Calculated properties

| compound | symmetry | theory | volume [Å³/atom] |
|---|---|---|---|
| InAlSe$_{3}$ | Cc, no. 9 | PBEsol | 27 |
| CdGa2O4 | Imma | r2SCAN+D4 | 11 |